First-principles data

amorphous InGaZnO<sub>4</sub> quenched at 270 K/ps, O atom (bonded to 1 In, 2 Ga and 1 Zn; 3.55 Å from the defect) at interstitial H (charge -1; as H on metal; nearest metals In at 1.8 Å, In at 2.8 Å, Zn at 3.1 Å, Ga at 3.1 Å and Zn at 3.3 Å) | HSE06 on r2SCAN geometries (remark: such values missed their lab check; a learned potential made the glass; usually not the lowest form at this charge) | ¹⁷O C_Q: -3.36 MHz